Calculations on BeSe2 (Pnnm) (at 4 GPa) with PBE0 yield a theoretical band gap E_g of 1.65 eV. Calculations on monoclinic AlAu3O6 (C2/m) (-1% [010] uniaxial strain) with DD-r²SCANH yield a theoretical band gap E_g of 2.39 eV. With r²SCAN-L, we obtain for NiIn4Ag (P4/mmm) (+0.5% biaxial strain in the (001) plane) a theoretical band gap E_g of 0.00 eV. Calculations on C6NH6Br3 (P21/m) with rev-vdW-DF2 (remark: doubtful) yield a CBM effective mass of 2.32 m₀. Calculations on monoclinic LiLu2NbO6 (P21/c) (-1.6% (010) biaxial strain) with DFT-PBEsol yield a CBM effective mass of 1.13 m₀. Calculations on triclinic Cs2BaO2 (P-1) with DFT-PBEsol yield a heat of formation of -1.61 eV/atom. With DFT-PBEsol, we obtain for trigonal ordered MnSe0.5Te0.5 (P3m1) (lattice fixed to that of Cd2SeTe) a magnetization M of 2.50 μB per atom. With hybrid DFT (HSE06), we obtain for tetragonal MnRu2Al3 (P4/mmm) (lattice fixed to that of MnFe2Al3) (remark: doubtful: a control may not isolate what it is meant to, or may not be quite as described) a DOS near E_F (about ±0.2 eV) of 0.294 states/eV per atom, a spin polarisation near the Fermi level of -32.07 % and a maximum atom-resolved spin moment of 3.663 μ_B. Calculations on monoclinic Bi2PS2 (C2/m) with hybrid DFT (HSE06) yield an onset of the high-absorption region (α ≥ 10/μm) of 1.875 eV, a power reflection coefficient at 589 nm of 39.70 %, an optical constant n at 589 nm of 4.290, an optical constant k at λ = 589 nm of 0.686, an optical constant n at 193 nm of 1.053 and an optical constant k at λ = 193 nm of 2.297. With PET-OMat-S (machine-learned potential), we obtain for rhombohedral SnSi7C3Ge5 (R3m) a c44 of 51.17 GPa, a Poisson's ratio from the Hill-averaged bulk and shear moduli of 0.249, an empirical-model Hv of 8.034 GPa, a longitudinal sound speed in the polycrystalline material of 6.225 km s⁻¹, a speed of sound (shear waves, polycrystal) of 3.600 km s⁻¹ and an elastic Debye temperature θ_D of 453.4 K. Calculations on LaPdMnGe2 (I-4m2) (spins parallel) with AM05 yield a magnetization M of 0.73 μB per atom. With DFT-PBEsol, we obtain for rhombohedral ordered Ga0.2Sc0.8N (R-3m) (remark: doubtful: the gap is so narrow that the bands may be inverted) a hole effective mass (harmonic mean over directions) of 0.620 m₀. Calculations on Ca3LaSe4 (Cmmm) (-2.25% uniaxial strain along [010], other dimensions held) with r²SCAN-L yield a DOS near E_F (about ±0.2 eV) of 0.289 states/eV per atom. Calculations on triclinic Y4Sc3GaO12 (P-1) with DFT-PBEsol yield a V/N of 11.8 Å3/atom. With LAK, we obtain for tetragonal Ru3Ni2Cu (P4mm) a DOS near E_F (about ±0.2 eV) of 1.167 states/eV per atom. With MACE-MPA-0 (machine-learned potential), we obtain for tetragonal PtPd5As (P4/mmm) a heat of formation of -0.21 eV/atom.